Calculated properties

| compound | case | method | remark | C_Q (e²qQ/h) of ¹⁷O [MHz] | η (EFG) |
|---|---|---|---|---|---|
| melt-quenched amorphous InGaZnO4 (quench rate 270 K/ps) | O atom (bonded to 1 In and 2 Ga at 1.78 to 2.11 Å), defect-free, quenched sample 5 | DFT (r2SCAN) | such values missed their lab check; a learned potential made the glass | 5.30 | 0.48 |